Computed values

r2SCAN with HSE06 band edges run on A-La2O3, Sn substituting for La (remark: r2SCAN misplaces the host's 4f levels; the host's gap may be too narrow; this method missed its lab check) finished: (1-/1+) defect level above the top of the valence band = 2.90 eV, (1-/1+) defect level below the bottom of the conduction band = 2.39 eV
r2SCAN with HSE06 band edges run on β-N4Si3, Re substituting for Si, using elemental reference phases for the atomic chemical potentials (remark: not checked against measurements) finished: formation energy with the Fermi level at midgap = 6.25 eV, equilibrium charge state for a mid-gap Fermi level = 0.00 e
DFT (PBEsol) run on AlNi [Pm-3m], Al–vacancy pair on the Ni sublattice (remark: the same calculation in r2SCAN missed its lab check on diffusion in compounds) finished: effective formation energy at 300 °C and exact stoichiometry = 2.72 eV
ωB97M-V//ωB97X-D3(BJ) run on the gas-phase dissociative electron attachment e⁻ + ZrCl2(OEt) → ZrCl(OEt)⁻ + Cl (remark: not checked against measurements) finished: 0 K thermochemical threshold energy = 4.30 eV
LAK on r2SCAN geometries run on amorphous oxide with a metal composition of In:Ga:Zn = 5:1:6, O atom (bonded to 2 In and 2 Zn at 1.98 to 2.27 Å), no defects, quench #3 (remark: such values missed their lab check; a learned potential made the glass; the sign means little, as η is near 1) finished: C_Q (e²qQ/h) of ¹⁷O = 2.56 MHz
vdW-DF2 run on octafluorocyclobutane adsorbed on bare Rh(111), coverage 1.01 per nm², intact (remark: the same calculation in r2SCAN+rVV10 missed its lab check) finished: ΔE_ads (negative means binding) = -0.33 eV
detailed balance with unit sticking on r2SCAN+rVV10//rev-vdW-DF2 run on Ru(0001) with adsorbed SiCl2 (remark: the same calculation in rev-vdW-DF2 missed its lab check on binding energies) finished: log10 k_des (s⁻¹) at 200 °C = -23.8, log10 k_des (s⁻¹) at 300 °C = -16.7, log10 k_des (s⁻¹) at 400 °C = -11.8
transition-state theory on r2SCAN+rVV10 run on Cu(111) (clean surface), reaction [Cl]* + Ru(EtCp)2 → EtCp* + [Cl]Ru(EtCp) (Ru(EtCp)2 = bis(ethylcyclopentadienyl)ruthenium) at a full inhibitor layer of trichloro(propyl)silane (bound by Si(nPr)Cl3 → SiC3H7Cl2* + Cl*; 2.0 per nm²), 1.48 nm² periodic slab, gas held at 10 Pa (remark: not checked against measurements; a lower path may exist; no saddle was found; the products lie above the transition state; with estimated vibrations) finished: log10 of the site-normalised net rate (s⁻¹) at 150 °C, parallel reactions not considered = -30.5, log10 of the site-normalised net rate (s⁻¹) at 250 °C, parallel reactions not considered = -24.1, log10 of the site-normalised net rate (s⁻¹) at 350 °C, parallel reactions not considered = -19.9